| formula | theory | optical trap energy of the first electron [eV] | Eb [eV] |
|---|---|---|---|
| O3c vacancy with one Ti neighbor in HfO₂ under Δμ(O) = −4.5 eV | Our DFT code (r²SCAN, Freysoldt) | 2.87 | 0.436 |
| threefold F in ZrO2 at Δμ(O) = −3 eV | VASP (PBEsol, Makov-Payne) | 0.000 | 0.000 |
| fourfold-coordinated Cl adjacent to Ti and Si in Y₂O₃ at Δμ(O) = −4 eV | Our DFT code (r²SCAN, Freysoldt) | 2.75 | 0.400 |